We ran Boltzmann equation in PET-OMat, on a structure that the potential relaxed and DFT didn't on V<sub>2</sub>CaO<sub>5</sub> (Pmmn) (temperature: 300) and found that its mean lattice thermal conductivity at 300 K by the Boltzmann equation in a learned potential is 3.90 W/(m K), its lattice thermal conductivity in its best direction at 300 K by the Boltzmann equation in a learned potential is 4.97 W/(m K), its lattice thermal conductivity in its worst direction at 300 K by the Boltzmann equation in a learned potential is 2.64 W/(m K), its ratio of the best direction's lattice thermal conductivity to the worst's at 300 K by the Boltzmann equation in a learned potential is 1.88, its mean lattice thermal conductivity with one isotope of each element at 300 K by the Boltzmann equation in a learned potential is 3.91 W/(m K) and its mean width of the phonons, as a share of their frequency, at 300 K by the Boltzmann equation in a learned potential is 2.37 %.
When sulvanite-type copper tantalum selenide (temperature: 300) is calculated with r²SCAN, the lattice thermal conductivity along c at 300 K by the Boltzmann equation in r2SCAN is 5.66 W/(m K).
When GaSiAsSe (P-6m2) (temperature: 300) is calculated with r2SCAN+D4, the lattice thermal conductivity along c at 300 K by the Boltzmann equation in r2SCAN is 1.17 W/(m K).
When TcBe<sub>4</sub>SrO<sub>7</sub> (P6<sub>3</sub>mc) is calculated with r2SCANh, the formation energy is -2.8 eV/atom.
When zinc-blende GeSi is calculated with r²SCAN, the calculated Kane energy of the transition across the least direct gap is 20.76 eV.
When NbVO2 (R-3m) is calculated with r²SCAN, the calculated band gap is 0.0 eV.
We ran AMSET without the carriers' screening of phonons (r2SCAN's bands fitted to HSE06's, with spin-orbit coupling) on NiAs-type magnesium polonide (P6<sub>3</sub>/mmc) and found that its mobility of electrons at 900 K by AMSET is 46 cm²/(V s), its peak power factor with electrons at 900 K by AMSET is 15.9 μW/(cm K²), its Seebeck coefficient with 10¹⁹ electrons per cm³ at 900 K by AMSET is -206 μV/K, its peak figure of merit with electrons at 900 K for an assumed lattice is 0.66, its mobility of electrons at 900 K by AMSET along the second-best axis is 42 cm²/(V s) and its rate at which polar phonons scatter electrons in the pure crystal at 900 K is 152.2 per ps.
We ran rev-vdW-DF2 on PdNa<sub>6</sub>Ge<sub>2</sub>S<sub>8</sub> (P-1) and found that its volume is 23 Å³/atom.
We ran Boltzmann equation in PET-MAD, on a structure that the potential relaxed and DFT didn't on K2Hg2Cd4Te4Se3 (P42nm) (temperature: 300) and found that its mean width of the phonons, as a share of their frequency, at 300 K by the Boltzmann equation in a learned potential is 17.42 %.
We ran r²SCAN on TmTc2 (P63/mmc) and found that its volume is 18 Å³/atom.
We ran HSEsol on KCaBrCl4 (Pnma) and found that its calculated least direct gap is 3.51 eV, its calculated band gap with spin-orbit coupling is 3.43 eV, its density is 2.17 g/cm³ and its energy above competing phases is 46 meV/atom.
We ran optB86b-vdW on BiPb<sub>2</sub> (P-3m1) and found that its formation energy is 0.0 eV/atom.
When AlMg<sub>2</sub>AgSe<sub>4</sub> (I-42m) is calculated with r2SCAN+rVV10, the bulk modulus is 55 GPa.
When GeSi<sub>2</sub> (I4<sub>1</sub>/amd) is calculated with r2SCAN+rVV10, the volume is 21 Å³/atom.
We ran r²SCAN on Fe<sub>3</sub>Mn<sub>2</sub>Zr (R3m) and found that its volume is 14 Å³/atom.
We ran optB86b-vdW on Cu<sub>2</sub>LuLi<sub>2</sub>Te<sub>4</sub> (P-3m1) and found that its volume is 24 Å³/atom.
When Rb<sub>5</sub>O (P4/mbm) is calculated with optB86b-vdW, the formation energy is -0.5 eV/atom.
When 3R delafossite CuYO<sub>2</sub> is calculated with HSE06, the highest vibration at Γ, without the longitudinal shift, in HSE06 is 673 cm⁻¹, the strength of the strongest infrared line in HSE06 is 1396 km/mol per formula unit, the strength per volume of all the infrared lines in HSE06 is 36.10 km/mol per Å³, the share of the strongest infrared line in the strength of all, in HSE06 is 63 % and the frequency of the strongest infrared line in HSE06 is 325 cm⁻¹.
We ran r²SCAN on Al<sub>6</sub>Ca<sub>4</sub>LiGe<sub>6</sub> (Im-3m) and found that its formation energy is -0.3 eV/atom.
We ran r²SCAN on the (111) Pd<sub>2</sub>NiTi surface (P4/mmm) (non-spin-polarized) and found that its work function is 5.0 eV.
We ran r2SCAN+rVV10 on InSi<sub>2</sub>P (P2<sub>1</sub>/m) and found that its shear modulus is 48 GPa and its Young's modulus is 119 GPa.
When In<sub>2</sub>Zr<sub>6</sub>N (Fm-3m) is calculated with r²SCAN, the density is 7.19 g/cm³, the energy above competing phases is 79 meV/atom, the cohesive energy is 5.49 eV/atom and the states at Fermi level is 0.92 per eV per atom.
We ran r2SCAN+rVV10 on Pt<sub>2</sub>SiS<sub>6</sub> (P-31m) and found that its bulk modulus is 48 GPa.
When Cu<sub>2</sub>TlSe<sub>2</sub> (I4/mmm) is calculated with r²SCAN, the bulk modulus is 42 GPa.
We ran r²SCAN on Ti<sub>4</sub>LiO<sub>5</sub> (I4/m) and found that its volume is 9 Å³/atom.
We ran PBEsol on CaCu2Au3 (P6/mmm) and found that its density is 11.66 g/cm³ and its states at Fermi level is 0.39 per eV per atom.
When Ga<sub>6</sub>LiSi (R-3m) (temperature: 900, bands: hse06, carriers: electrons, doping: 19) is calculated with strained cells' levels (r2SCAN, without spin-orbit coupling), the electrons' deformation potential is 2.1 eV.
When PdBa<sub>3</sub>O<sub>4</sub> (Immm) is calculated with HSE06, the calculated least direct gap is 3.32 eV and the calculated band gap with spin-orbit coupling is 3.31 eV.
We ran an optimally tuned hybrid (PBE-based) on AlInZn<sub>3</sub>O<sub>6</sub> (R3m) and found that its tuned share of exact exchange at short range is 32.3 % and its spread of the Wannier function that it's tuned on is 0.86 Å².
When AuZnCuSiTe<sub>4</sub> (I-4) is calculated with r2SCAN+rVV10, the lattice thermal conductivity in its best direction at 300 K by the Boltzmann equation in r2SCAN is 1.10 W/(m K).
When the (116) surface of LiCu2AlS4 (I-4) is calculated with r²SCAN, the surface energy is 0.5 J/m2.
When AlMo<sub>2</sub>Ti (Fm-3m) is calculated with r²SCAN (remark: the magnetic order is undecided), the largest atomic moment is 0.26 μB, the magnetisation is 0.18 T, the size of the spin polarisation at Fermi level is 12 % and the lead of parallel spins over the best other order is 1.5 meV per magnetic atom.